compound, symmetry, case, method, remark, result
step WCl2* + H* → WCl* + HCl* on the Si-terminated (112) facet of the tetragonal phase of WSi2, -, -, RPBE//rev-vdW-DF2, this method puts whole depositions too far uphill, reaction energy (each species adsorbed separately) 1.28 eV
a-InGaZnO4 at a low density of 5.53 g/cm³, -, "Ga atom (bonded to 4 O; 3.38 Å from the defect) at interstitial H (charge +1; as a hydroxyl; nearest metals Ga at 2.3 Å, Ga at 2.3 Å, Zn at 2.5 Å, In at 2.9 Å and In at 3.0 Å)", DFT (r2SCAN), "not checked against measurements; a learned potential made the glass; includes a lasting rearrangement of the glass; without the cell's charged background, about 0.2 eV higher per unit of positive charge; with the core hole its sign may differ", initial-state Ga 1s binding-energy shift (relative to its element's mean in the defect-free film) 0.51 eV; initial-state Ga 1s binding-energy shift (relative to the same atom without the defect) 0.23 eV
"I-covered Al(111) at a coverage of 10.9 I atoms/nm², starting from the clean surface", -, "removal of one surface atom as AlI3(g), simulation cell with a 0.83 nm² cross-section parallel to the surface", rev-vdW-DF2//r2SCAN+rVV10, "not checked against measurements; a rebuilt layer, which a real surface needn't reach; an upper bound", "removal energy (at the easiest site found, with any ligands taken from the surface) 0.62 eV"
one Hf atom on free-standing graphene with a single C vacancy, -, -, RPBE on r2SCAN+rVV10 geometries, not checked against measurements; leaving the opening costs more, barrier to pass through the sheet from where it lands 4.95 eV
"silicon (100) surface (2×1) whose dimers each carry one hydrogen atom and one OH group, with all the groups on the same side of the row", -, "C atom (in C4F5; bonded to 2 F and C; 1.9 Å above the adsorbate-free surface's top heavy atom) of reacted hexafluorobutadiene (split into C4F5 (on Si) and F (on Si)), coverage 0.85 × 10¹⁴ cm⁻²", PBEsol ΔSCF on r2SCAN+rVV10 geometries, "not checked against measurements; other products may be lower; less sure, as electrons probably drifted into a level that the hole pulls down", core-level C 1s binding-energy shift (relative to C bonded to 2 F and C in gaseous C4F6) -2.28 eV
a free-standing (111) film of 5 cation layers cut from monoclinic (P21/c) ZrO2, -, with 1 × (3 O replaced by 2 N) on each face per 49 Å² cell, r2SCAN+rVV10, not checked against measurements, mean bond length of N bound to 4 cations (at the surface) 2.12 Å; mean Bader charge of N bound to 4 cations (at the surface) -1.67 e; mean bond length of O bound to 2 cations (at the surface) 2.04 Å; mean Bader charge of O bound to 2 cations (at the surface) -1.32 e; mean bond length of O bound to 3 cations (at the surface) 2.18 Å; mean Bader charge of O bound to 3 cations (at the surface) -1.34 e
Al7BN8, Cm, "C_B defect, ordered alloy", hybrid DFT (HSE06), this method missed its lab check on levels, emission width at 300 K (hole capture at charge 0) 0.70 eV
Q³ α-cristobalite SiO2(101) surface (4.9 SiOH nm⁻²), -, "band of the symmetric Ru-C stretch of CH bonded to two C and Ru (one mode per cell) at the reacting site after the step O-H* + Ru(EtCp)(dmpd) → O-Ru(EtCp)* + Hdmpd (dmpd = 2,4-dimethylpentadienyl), cell covering 1.6 square nanometres", DFT (PBEsol), "not checked against measurements; the product may have lower forms; less sure, as it couples to atoms that were held", "infrared intensity (per cell, field normal to the surface) 2.3 km/mol"